Within rev-vdW-DF2, beta-Pb3P2O8 (biaxially strained by +3% in the (11-20) plane) (remark: doubtful) is found to have a hole effective mass (harmonic mean over directions) of 1.727 mₑ.